Calculated properties

[transition-state theory on RPBE with PBEsol's prefactor] a single Cu adatom at a close-packed step, with Ti in every second site of its edge, of Cu(100) (remark: the same calculation in r2SCAN+rVV10 missed its lab check on barriers; the added element's arrangement is assumed): ledge-diffusion hop rate per path along the step bottom at 25 °C = 1.4e+07 s⁻¹, ledge-diffusion hop rate per path along the step bottom at 100 °C = 1.7e+08 s⁻¹, ledge-diffusion hop rate per path along the step bottom at 250 °C = 3e+09 s⁻¹, ledge-diffusion hop rate per path along the step bottom at 400 °C = 1.5e+10 s⁻¹
[transition-state theory on r²SCAN+rVV10 with PBEsol's prefactor] one adsorbed Ir atom at a B-type step (triangular microfacet) of Ir(111) with an alternating Ir–Mn step edge (remark: this method missed its lab check on barriers; the adatom is metastable, as it's lower once it enters or rearranges the surface; the added element's arrangement is assumed; the prefactor is assumed, and may be tenfold off): ledge-diffusion hop rate per path along the step bottom at 25 °C = 0.20 s⁻¹, ledge-diffusion hop rate per path along the step bottom at 100 °C = 86 s⁻¹, ledge-diffusion hop rate per path along the step bottom at 250 °C = 86000 s⁻¹, ledge-diffusion hop rate per path along the step bottom at 400 °C = 3.9e+06 s⁻¹